| crystal | case | method | remark | log10 of the net rate per site in s⁻¹ at 150 °C, for this reaction in the absence of competing ones | log10 of the net rate per site in s⁻¹ at 250 °C, for this reaction in the absence of competing ones | log10 of the net rate per site in s⁻¹ at 350 °C, for this reaction in the absence of competing ones | log10 of the net rate per site in s⁻¹ at 450 °C, for this reaction in the absence of competing ones |
|---|---|---|---|---|---|---|---|
| non-crystalline HfO2 with 6.7 surface OH groups per square nanometer | reaction imidazole* → imidazole at a full inhibitor layer of imidazole (bound by imidazole + OH* → C3H3N2* + H2O; 3.3 per nm²), 1.19 nm² periodic slab model | transition-state theory on ωB97M-V//r2SCAN+rVV10 | r2SCAN+rVV10 missed its lab check on layers' densities and losses; no saddle was found; one patch of a glass that a learned potential made; the loss may only thin the layer; with estimated vibrations | -5.7 | -1.2 | 1.9 | 4.0 |